DFT results

RPBE run on Al substitution for W at the (112)[11̄0] symmetric tilt GB in C11b-type WSi₂, solute coverage of one atom per 0.82 nm² (remark: not checked against measurements) finished: segregation energy from a substitutional site in bulk WSi2 (negative if bound) (most stable site) = -1.29 eV
r2SCAN run on substitutional Ti on an W site at the coincidence interface between tetragonal WSi₂(110) and Si-terminated cubic 3C-SiC(111), substitutional at the W site under greatest compression, 0.71 nm² per solute, 4:9 supercell matching, rotation 0.2°, in-plane strain in SiC of -1.7% and -2.5% (remark: not checked against measurements; an idealized interface, with no sites tried inside the SiC) finished: segregation energy from a substitutional site in bulk WSi2 (negative if bound) = 1.23 eV
r2SCAN run on Ru substituting for Si at the coincidence interface of tetragonal WSi2(110) with Ti-terminated TiN(111), substituting on the most compressed Si site, one solute atom per 0.71 nm², matched at 4:9 surface cells, rotated by 0.2°, TiN strained by 1.2% and 0.4% (remark: not checked against measurements; an idealized interface, with no sites tried inside the TiN) finished: segregation energy from a substitutional site in bulk WSi2 (negative if bound) = -1.34 eV